[DD-RSH-CAM] ordered Ga0.5Al0.5Sb (space group P-4m2), cadmium at the aluminum position (CdAl), ordered alloy (remark: spin-orbit coupling matters here, and is left out; may be too deep; this method missed its lab check): transition level above valence band (0/-1) = 0.23 eV, transition level below conduction band (0/-1) = 0.93 eV